Calculated properties

| formula | symmetry | case | functional | result |
|---|---|---|---|---|
| AuGdSn | P63mc | (10-10) facet, AuSn termination above 2 Gd | r2SCAN meta-GGA | outward relaxation of surface Au atoms relative to the slab center -0.21 angstrom; outward relaxation of surface Sn atoms relative to the slab center 0.12 angstrom |
| Ge3Ni2O8 | C2/m | (100) facet, Ni termination above 2 O | r²SCAN+U | outward relaxation of surface Ni atoms relative to the slab center -0.42 angstrom |
| AlLa2S6Sc | P21/c | (10-1) facet, S termination above S and S | r2SCAN meta-GGA | outward relaxation of surface S atoms relative to the slab center -0.10 angstrom |
| Cu2FeSnSe4 | I-42m | (101) surface, ending in half a plane of Sn over Se | r2SCAN meta-GGA | outward relaxation of surface Sn atoms relative to the slab center -0.82 angstrom |
| S8Ta5 | P63/mmc | (10-10) facet, half a plane of Ta termination above 2 S | r2SCAN meta-GGA | outward relaxation of surface Ta atoms relative to the slab center -0.24 angstrom |
| LuAgSn | P-62m | (10-10) surface, ending in half a plane of LuAgSn over Ag | r2SCAN meta-GGA | outward relaxation of surface Ag atoms relative to the slab center -0.33 angstrom; outward relaxation of surface Sn atoms relative to the slab center 0.36 angstrom; outward relaxation of surface Lu atoms relative to the slab center -0.19 angstrom |
| C54 titanium disilicide | - | (001) facet, TiSi2 termination above TiSi2 | r2SCAN meta-GGA | outward relaxation of surface Ti atoms relative to the slab center 0.00 angstrom; outward relaxation of surface Si atoms relative to the slab center -0.01 angstrom |
| Ca4O9Ru2 | P21/c | (100) facet, half a plane of Ca termination above O and CaO | r2SCAN meta-GGA | outward relaxation of surface Ca atoms relative to the slab center -0.08 angstrom |
| Bi3AsS6 | P21/m | (10-2) surface, ending in S over S and BiAsS2 | r²SCAN+rVV10 | outward relaxation of surface S atoms relative to the slab center 0.09 angstrom |
| InIrO4 | P21/c | (001) facet, O termination above O and InIr | r2SCAN meta-GGA | outward relaxation of surface O atoms relative to the slab center -0.08 angstrom |
| Ca2SbF | Cmce | (001) surface, ending in Sb over Ca | r²SCAN+rVV10 | outward relaxation of surface Sb atoms relative to the slab center -0.03 angstrom |
| As2SSc3 | P-3m1 | (10-10) facet, Sc (out of ScAs) termination above As (out of ScAs) and ScS | r2SCAN meta-GGA | outward relaxation of surface Sc atoms relative to the slab center -0.51 angstrom |
| CaO6Pb2U | P21/c | (001) facet, PbO termination above O | r2SCAN meta-GGA | outward relaxation of surface O atoms relative to the slab center -0.30 angstrom; outward relaxation of surface Pb atoms relative to the slab center -0.27 angstrom |
| N2SeTe2Y4 | C2/m | (010) facet, N2SeTe2Y4 termination above N2SeTe2Y4 | r2SCAN meta-GGA | outward relaxation of surface Te atoms relative to the slab center -0.15 angstrom; outward relaxation of surface N atoms relative to the slab center -0.12 angstrom; outward relaxation of surface Se atoms relative to the slab center 0.17 angstrom |
| L12 trinickel silicide | - | (110) facet, half a plane of Ni termination above NiSi | r2SCAN meta-GGA | outward relaxation of surface Ni atoms relative to the slab center -0.17 angstrom |
| thallium lead iodide | Cmcm | (011) facet, I termination above I and I | r²SCAN+rVV10 | outward relaxation of surface I atoms relative to the slab center -0.01 angstrom |
| ordered Mg0.5Zn0.5O | I-42d | (102) facet, MgZnO2 termination above MgZnO2 | r2SCAN meta-GGA | outward relaxation of surface O atoms relative to the slab center -0.02 angstrom; outward relaxation of surface Mg atoms relative to the slab center -0.13 angstrom; outward relaxation of surface Zn atoms relative to the slab center -0.24 angstrom |
| Ge2MnO7Sr2 melilite | - | (110) facet, half a plane of Mn termination above 2 O | r²SCAN+U | outward relaxation of surface Mn atoms relative to the slab center -0.56 angstrom |
| Cr2F10Xe | P-1 | (100) facet, F termination above XeF | r²SCAN+U+rVV10 | outward relaxation of surface F atoms relative to the slab center -0.07 angstrom |
| KGaCr2O8 | C2/m | (11-2) surface, ending in O over O and 2 O | r2SCAN meta-GGA | outward relaxation of surface O atoms relative to the slab center 0.00 angstrom |
| thorium diselenide | Pnma | (001) facet, Se termination above Th | r²SCAN+rVV10 | outward relaxation of surface Se atoms relative to the slab center 0.18 angstrom |
| BiGeTe3 | P-31m | (0001) facet, 3 Te termination above Ge | r²SCAN+rVV10 | outward relaxation of surface Te atoms relative to the slab center 0.01 angstrom |
| In2O5Sr2 | C2/m | (20-1) facet, half a plane of O termination above Sr | r2SCAN meta-GGA | outward relaxation of surface O atoms relative to the slab center -0.16 angstrom |
| BaPt2 | Fd-3m | (110) facet, half a plane of Pt termination above BaPt | r2SCAN meta-GGA | outward relaxation of surface Pt atoms relative to the slab center -0.27 angstrom |